Simulation summary

GLLB-SC predicts that Ba$_{3}$PCl$_{3}$ (space group Pm-3m) (at the lattice parameters of Sr$_{3}$PCl$_{3}$) has a calculated bandgap energy of 1.36 eV.